Al₆MoO₁₂ [R3̄, #148] by LDA → calculated lowest direct bandgap 2.467 eV
ordered Sn₀.₂₅Si₁.₂₅Ge₀.₅C [Cm, #8], +2.25% (010) biaxial strain by PBEsol → density of states within about 0.4 eV of the Fermi energy 0.157 states/eV per atom, total energy per atom referenced to zero strain 12.47 meV/atom, mean in-plane stress σ_∥ (positive = tensile) 6.397 GPa
GeSb₂SeTe₃, isolated sheet by PBE → calculated lowest direct bandgap 0.513 eV
Sb₂AsPO₁₀ [C2, #5], +1.5% [001] uniaxial strain, lateral dimensions fixed by HSE06@PBE → calculated lowest direct bandgap 3.646 eV
ordered PdGe₀.₅Si₀.₅ [P2₁, #4], (001) biaxial strain, ε_∥ = +1.6%, ε_⊥ = 0 by PBEsol → mean nearest-neighbour distance 2.507 Å, distance from germanium to the closest atom in its first coordination shell 2.638 Å, longest Ge–neighbour distance in the first coordination sphere 3.401 Å
ZrPtS₄ [P2/c, #13] by r2SCAN+SOC (remark: doubtful: it includes the strain energy of another functional's geometry) → energy relative to the P2/m ordering -13.78 meV/atom
PbTiCSn [P3m1] by PBE (remark: doubtful: it includes the strain energy of another functional's geometry) → formation enthalpy 0.19 eV atom⁻¹
MoZr₅N₆ [P6̄m2, #187] by PBEsol → volume 11.4 Å3/atom